[r2SCAN on HSE06 geometries] Si-I, As_Si–Pt_Si, charge 0, spin 1/2, about Cs symmetry, nucleus: Si with 4 Si at 2.35 to 2.36 Å, 3.85 Å from the atom with the most spin, mean of 2 alike: net spin on the atom (in its Voronoi cell) = 0.040 electrons
[HSE06] 4H-SiC [P63mc], Cl on C's site next to interstitial H, 4H polytype, charge -1, spin 1/2, on the hexagonal site of C, about C1 symmetry, nucleus: Si with 4 C at 1.88 to 1.89 Å, 2.65 Å from the atom with the most spin: net spin on the atom (in its Voronoi cell) = 0.057 electrons, net s spin on the atom (in its PAW sphere) = 0.003 electrons, net p spin on the atom (in its PAW sphere) = 0.002 electrons, net d spin on the atom (in its PAW sphere) = 0.014 electrons
[DD-PBE0 on HSE06 geometries] β-Si3N4 [P63/m, hexagonal], Al_Si–O_i, charge 0, spin 1/2, about C1 symmetry, nucleus: Si with 4 N at 1.70 to 1.78 Å, 2.43 Å from the atom with the most spin: net spin on the atom (in its Voronoi cell) = 0.001 electrons
[DD-PBE0 on HSE06 geometries] monoclinic HfO2, point defect Cr_Hf, charge -1, spin 3/2, about C1 symmetry, nucleus: Hf with 7 O at 2.04 to 2.27 Å, 3.29 Å from the atom with the most spin: net spin on the atom (in its Voronoi cell) = 0.004 electrons